LAK run on MnSb (space group Cmcm) finished: theoretical band gap = 0.00 eV
PBE run on Hf₃Zr₄N₇ (hafnium zirconium nitride) (space group C2/m, No. 12) finished: theoretical band gap = 0.00 eV
PBEsol run on intermetallic NbAl₂ (space group P6₂22, No. 180) finished: theoretical band gap = 0.00 eV
GFN1-xTB (tight binding) run on PbGe₅C₂ (space group P3m1, No. 156), at 0.5 GPa finished: theoretical band gap = 0.00 eV
PBE run on naquite (iron monosilicide) finished: theoretical band gap = 0.16 eV [measured: band gap 0.04 eV (approximate, correlated semiconductor, low-temperature gap)]
LDA run on Mg5ZnO6 (space group P2/m), -1.2% uniaxial strain along [001] finished: theoretical band gap = 3.45 eV
HSE06 run on 4H diamond (C) (space group P63/mmc) finished: theoretical band gap = 5.75 eV [measured: C (diamond, Fd-3m): band gap 5.4 eV (298 K)]
PBEsol run on intermetallic TiMoAl₂ (space group Amm2, No. 38) finished: theoretical band gap = 0.00 eV
PBE0@PBE run on ordered SnS₀.₅Se₁.₅ (space group P3̄m1, No. 164), +1.5% biaxial strain in the (0001) plane finished: theoretical band gap = 1.66 eV
HSE06@PBE run on MgCdZnO₃ (magnesium cadmium zinc oxide) (space group P1, No. 1), P1 order with 69% unlike pairs finished: theoretical band gap = 2.42 eV
r2SCAN run on In₃Al₃N₄P₂ (space group P3m1, No. 156), at 3 GPa finished: theoretical band gap = 0.00 eV
RPBE run on Bi₃ZnN (bismuth zinc nitride) (space group Pm3̄m, No. 221) finished: theoretical band gap = 0.00 eV